First-principles data

[DFT-HSE06] (11-20) trigonal Li3AcBi2 surface [P-3m1, No. 164], 9.5 Å slab: electron affinity χ = 2.82 eV
[DFT-r2SCAN] ScHfZnIn [P4mm], Ga substituting for Zn, 1 in 8: a-axis lattice constant = 3.139 Å, cell length c = 8.067 Å, average distance from the impurity site to the 12 nearest atoms = 2.977 Å, ΔV_atom/V_atom = 0.093 %
[r2SCAN+SOC] (001) orthorhombic scandium digermanide surface [Cmcm, No. 63], 7.6 Å slab: WF = 4.21 eV
[rVV10] trigonal ordered HfS0.4Se1.2Te0.4 [P3m1, No. 156], neutral O at an interstitial site (O(i)), simulation box of 45 atoms: near-Fermi-level density of states (DOS, window half-width ≈ 0.4 eV) = 0.231 states/eV per atom
[DFT-PBEsol] hexagonal Ti6GaSi [P-6m2, No. 187], neutral Ti-site vacancy (V(Ti)) (site 2 of 2), simulation box of 24 atoms: near-Fermi-level density of states (DOS, window half-width ≈ 0.4 eV) = 1.074 states/eV per atom
[WC] tetragonal CdBeZnHgTe4 [I-4, No. 82]: energy relative to the composition-weighted average of CdZn2HgTe4 and CdBe2HgTe4 in their I-4 forms = 1.888 meV atom⁻¹, harmonic mean of the directional hole effective masses = 0.178 m_0
[DFT-PBEsol] rhombohedral YNi2Ga [R-3m, No. 166] (remark: without LO-TO splitting): highest phonon wavenumber at q = 0 (without LO–TO splitting) = 265 cm⁻¹
[DFT-PBEsol] (001) cubic Co4CuSe8 surface [F-43m, No. 216], 9.8 Å slab: near-Fermi-level density of states (DOS, window half-width ≈ 0.2 eV) = 0.715 states/eV per atom
[DFT-HSE06] tetragonal Ru2CuAl3 [P4/mmm, No. 123] (remark: doubtful: it includes the strain energy of another functional's geometry): formation energy per atom = -0.74 eV per atom
[DFT-HSE06] (010) orthorhombic Zr2Co2Al surface [Immm, No. 71], 7.8 Å slab: WF = 3.96 eV
[MS1] tetragonal In5Sn3 [P4/mmm, No. 123]: near-Fermi-level density of states (DOS, window half-width ≈ 0.4 eV) = 0.456 states/eV per atom
[DFT-PBEsol] (010) orthorhombic CrRh5 surface [Cmmm, No. 65], 5.6 Å slab: WF = 4.93 eV
[AK13] orthorhombic Ga3NP2 [Imm2, No. 44], neutral Ga-site vacancy (V(Ga)) (next to 1 N), simulation box of 30 atoms: net magnetic moment of the simulation cell (spin only) = 0.999 μ_B, highest spin magnetic moment among all atomic sites = 0.267 μ_B
[DFT-HSE06] hexagonal Nb2Cu3Al [P63/mmc, No. 194]: near-Fermi-level density of states (DOS, window half-width ≈ 0.4 eV) = 0.548 states/eV per atom, spin polarisation near the Fermi level = -45.94 %, highest spin magnetic moment among all atomic sites = 0.694 μ_B
[PBEsol+SOC] TiFe2Rh, (110) film, about 8 Å thick (remark: doubtful): near-Fermi-level density of states (DOS, window half-width ≈ 0.2 eV) = 0.769 states/eV per atom, highest spin magnetic moment among all atomic sites = 2.831 μ_B, largest magnitude of the atomic orbital moment μL = 0.060 μ_B
[optB88-vdW] tetragonal Ba4SnP [P4/mmm, No. 123], neutral P on the Sn site (P(Sn)), simulation box of 24 atoms: near-Fermi-level density of states (DOS, window half-width ≈ 0.4 eV) = 0.615 states/eV per atom
[HSEsol] (100) barite-type barium chromate surface, 4.5 Å slab: electron affinity χ = 3.26 eV
[DFT-r2SCAN] Sc2CoSnO6 [R3], N substituting for O (site 1 of 2), 1 in 24 (remark: doubtful: two programs disagree under PBEsol): net magnetic moment of the simulation cell (spin only) = 13 μ_B
[vdW-DF-C09] monoclinic LaNiAl [P21/c, No. 14], Zn substitutional on Al (Zn(Al)), 1/8 substitution (remark: doubtful: it includes the strain energy of another functional's geometry): substitution energy = 0.61 eV
[DFT-PBEsol] trigonal Sr2CN2F2 [P-3m1, No. 164]: electron effective mass m* = 0.61 m_0
[HSE06+D3] orthorhombic TeSeO4 [Pmc21, No. 26]: median of the optical transition energies = 8.490 eV
[DFT-PBEsol] BaLa2Zn3 [P4/mmm], (110) surface, 5.3 Å film: WF = 2.76 eV
[DFT (LDA)] α-tin monosulfide, Rh substitutional on Sn (Rh(Sn)), 1/16 substitution (remark: doubtful: it includes the strain energy of another functional's geometry): substitution energy = 1.37 eV
[DFT-HSE06] monoclinic Pb6STe4Se [Cm, No. 8] (remark: doubtful: the cells may differ in a second way, such as a distortion that only some of them made, so their differences needn't come from the stated change): calculated band gap = 1.11 eV